Simulation summary

Compound & Symmetry & System & Method & Result \\
\hline
carborundum & P6₃mc & S on C's site at the C core of the basal 90° Shockley partial, 4H polytype, Burgers vector 1/3⟨1-100⟩, line along ⟨11-20⟩, glide plane (0001), core structure: glide set, with the single-period reconstruction, one defect per 12.3 Å of line & DFT-r2SCAN & dNN(S) at the dislocation core, q = +1 2.13 angstrom; q_Löwdin(S) at the dislocation core, defect charge q = +1 -0.06 e; local magnetic moment of S at the dislocation core, charge state +1 (Hirshfeld partitioning) 0.08 μB; distance from the dislocation core center to the most stable site, q = +1 3.5 angstrom; percentage excess in Voronoi volume, in the pristine core, at its preferred site in charge state +1 3.4 % \\
metallic silver & Fm3̄m & interstitial S at the 1/2⟨110⟩ edge dislocation, dislocation with b = 1/2⟨110⟩ lying along ⟨112⟩ in the (111) slip plane, defect–image distance 9.9 Å along the line & DFT-PBEsol & dNN(S) in the bulk 2.37 angstrom; Löwdin atomic charge on S (bulk) -0.69 e \\